Crystal, Space group, System, measured, Theory, Remark, Result
LaH2Br, "R-3m, rhombohedral", -, -, G0W0@r2SCAN, -, "calculated direct–fundamental quasiparticle gap difference (G₀W₀, electron–hole interaction neglected) 0.12 eV"
AlCu3TiSc, "R3m, rhombohedral", -, -, r²SCAN, -, E_form -0.3 eV atom⁻¹
Zr2CsN3, "I4/mmm, tetragonal", -, -, PBE, -, volume 17 Å³/atom
NbOF, "R3m, rhombohedral", -, -, PBE, -, crystal density 5.14 g/cc; energy relative to the most stable decomposition products 227 meV per atom; energy of cohesion 6.12 eV atom⁻¹
HfGa2O5, "Cmcm, orthorhombic", -, -, r²SCAN, -, magnetic moment per atom 0.0 μ_B/atom
Ra2CrWO6, I4/mmm, -, -, r2SCAN+U+rVV10, -, crystal density 9.21 g/cc
CrTlS2, "R-3m, rhombohedral", -, "CrTlS2 (phase not stated): saturation moment per atom = 0.497 μB (powder, 3 K)", r2SCANh, -, magnetic moment per atom 0.8 μ_B/atom
MnLa3PO3Te, "P4/nmm, tetragonal", -, -, r²SCAN, -, magnetic moment per atom 0.0 μ_B/atom
CsCuBr3 (cesium copper tribromide), "I4/mcm, tetragonal", -, -, r2SCAN+rVV10, -, crystal density 4.91 g/cc; energy of cohesion 2.99 eV atom⁻¹; Fermi-level density of states 0.156 per eV per atom
Mn2NdGe2, "I4/mmm, tetragonal", -, "saturation moment per atom = 1.2 μB (ThCr2Si2 type, powder, 4.2 K, at 20 kOe, Faraday method)", r²SCAN, 4f moments left out, magnetic moment per atom 0.0 μ_B/atom
Cd2HgI6, "F222, orthorhombic", -, -, PBE, -, volume 70 Å³/atom
SnGaSrH, "P3m1, trigonal", -, -, r2SCANh, -, calculated lowest direct bandgap 1.33 eV; crystal density 5.23 g/cc; energy relative to the most stable decomposition products -14 meV per atom
NiPaSi, "P6_3/mmc, hexagonal", -, -, r²SCAN, -, compression modulus 149 GPa
Cu2AgRbF6, "P4/nbm, tetragonal", -, -, r²SCAN, -, crystal density 5.45 g/cc; energy relative to the most stable decomposition products 19 meV per atom; energy of cohesion 3.63 eV atom⁻¹
AuTlTe2, "P2/m, monoclinic", -, -, r²SCAN, -, crystal density 8.10 g/cc; energy relative to the most stable decomposition products 44 meV per atom; energy of cohesion 2.68 eV atom⁻¹; Fermi-level density of states 0.19 per eV per atom
Al3Mo, "C2/m, monoclinic", -, -, PBE, -, E_form -0.3 eV atom⁻¹
CeCo2Al6, Pmma, -, -, r²SCAN, -, calculated VBM–CBM gap 0.0 eV
CdBa3N, "Cmcm, orthorhombic", -, -, r²SCAN, -, volume 35 Å³/atom
Sn2Ni5Ca, "I4/mcm, tetragonal", -, -, r2SCAN+rVV10, -, magnetic moment per atom 0.3 μ_B/atom
SrGeTeO6, P312, -, -, r²SCAN, -, shear modulus G 56 GPa; elastic modulus (E) 144 GPa
K2W3O10, I4/mmm, -, -, r²SCAN, -, crystal density 6.87 g/cc; energy relative to the most stable decomposition products 98 meV per atom; energy of cohesion 5.88 eV atom⁻¹
Mn3Cu6Ge4, P6/mmm, -, -, r²SCAN, -, magnetic moment per atom 0.3 μ_B/atom
Na2SiO2Te, "P2_1, monoclinic", -, -, r²SCAN, -, volume 20 Å³/atom
ZnCo2Zr, "Fm-3m, cubic", -, -, r²SCAN, -, volume 14 Å³/atom
TlRbCs6O4, "P3m1, trigonal", -, -, r2SCAN+rVV10, -, compression modulus 14 GPa
MgS2O7 (magnesium pyrosulfate), "P2_1, monoclinic", "gap: G0W0, wavelength: 589, thickness: 500", -, "r2SCAN with independent particles and G0W0's gap, at long wavelengths", -, long-wavelength refractive index (IPA) 1.48; static birefringence Δn (IPA) 0.007
CuKTe2, "I-4m2, tetragonal", -, -, r2SCAN+rVV10, -, magnetic moment per atom 0.0 μ_B/atom
Tl4SnSe3S, P-1, -, -, r²SCAN, -, magnetic moment per atom 0.0 μ_B/atom
SrCeN2, R-3m, -, -, r²SCAN, -, volume 18 Å³/atom
BaSiF6 (barium hexafluorosilicate), "R-3m, rhombohedral", -, -, HSE06, -, calculated VBM–CBM gap 10.0 eV
beta-sodium disulfide, -, -, -, r2SCAN+rVV10, -, compression modulus 30 GPa
SrP, P-62m, -, -, HSE06, -, calculated VBM–CBM gap 1.1 eV